First-principles data

Calculations on the recoil ejection of SiH from the surface of Si(110), with one H on each top Si atom (kick along the outward normal to the group SiH as a whole, which has 3 Si-Si bonds to the surface and whose Si lies 1.22 Å below the highest atom, 1.25 nm² cell at 0 K, one trajectory after a recoil of 10.53 eV) with r2SCAN molecular dynamics yield a largest slab-atom displacement at the moment the ejected SiH comes clear of 0.46 Å.